First-principles data

When NiS2 (space group Pnnm, no. 58) is calculated with OFR2, the ΔH_f is -0.38 eV per atom. As measured, NiS2 (Pa-3) has a formation enthalpy of -131.4 kJ/mol, or -0.454 eV/atom (298 K).
When AlTlSrTeSe3 (space group Aem2, no. 39) is calculated with DFT-PBEsol, the K_0 is 28 GPa.
When Ga3InNAs3 (space group Pm, no. 6) ((010) biaxial strain, ε = +1%) is calculated with DFT (r2SCAN), the cell volume per atom is 20.9 Å³ per atom.
When SbTe5 (space group P2/m, no. 10) ((001) biaxial strain, ε = +2%) is calculated with DFT-PBEsol, the computed band-gap energy is 0.00 eV.
We ran hybrid DFT (HSE06) on TaSn3C (space group Pm-3m, no. 221) and found that its ΔH_f is 1.34 eV per atom.
We ran HSE06+BSE on Ruddlesden-Popper PbBa2O4 and found that its binding energy E_b of the lowest-energy direct exciton is 0.429 eV.
When ZnCu2Cl4 (space group P-42m, no. 111) (keeping the Cu2ZnBr4 lattice) is calculated with GFN1-xTB (tight binding) (remark: without LO-TO splitting), the highest-frequency Γ mode without LO–TO splitting is 224 cm-1.
When Ag3LaSi (space group Cm, no. 8) (keeping the LaAg3Ga lattice) is calculated with DFT (LDA), the density of states within about 0.2 eV of the Fermi energy is 0.438 states/eV per atom.